Computed values

Q: What does DFT (PBEsol) give for Na4ZnSb2 (R-3m) (remark: doubtful)?
A: The static dielectric constant ε_0 is 11.

Q: What does DFT (PBEsol) give for Ga5P4Sb (Imm2) (remark: doubtful)?
A: The static dielectric constant ε_0 is 14.

Q: What does DFT (r2SCAN) give for MgZn2F6 (P-31m)?
A: The static dielectric constant ε_0 is 7.

Task: estimate the DFT (PBEsol) result for Sr3Sc4O9 (R3).
Answer: static dielectric constant ε_0 27